Computed values

DFT-PBEsol run on tetragonal LuGaH₄F₂ (space group I4/mmm, No. 139) finished: a-axis lattice constant = 5.297 angstrom, unit-cell edge length c = 8.243 angstrom, D_calc = 4.116 g/cc
DFT-r2SCAN run on Pt2CoNiAl6 (space group Pm), +1.5% biaxial strain in the (001) plane finished: a-axis lattice constant = 5.130 angstrom, unit-cell edge length b = 4.157 angstrom, unit-cell edge length c = 7.024 angstrom, D_calc = 7.422 g/cc, average nearest-neighbour interatomic distance = 2.453 angstrom, distance from platinum to the closest atom in its first coordination shell = 2.483 angstrom